DFT results

Formula, Space group, System, Theory, DOS within ~0.4 eV of E_F [states/eV per atom]
SrIr5Zn7, #5, "gallium substituting for zinc (Ga(Zn)) (next to 4 Ir and 6 Zn), 1 in 14", rev-vdW-DF2, 0.564
Ta2CuAl5, #123, "neutral vacancy on the aluminum sublattice (V(Al)) (next to 8 Al and 4 Ta), 32-atom cell", HSE06, 0.504